Simulation summary

LAK gives Ti₃Pt₃GeSi₂ in Imm2, No. 44 a calculated band gap of 1.18 eV.